Simulation summary

ZnCd3Cl6Br2 (P3m1) by PBE+D3(BJ) (remark: doubtful: the cell and its end members may not have kept one structure) → energy relative to the composition-weighted average of Cd2Cl3Br and Zn2Cl3Br in their P3m1 forms 10.94 meV atom⁻¹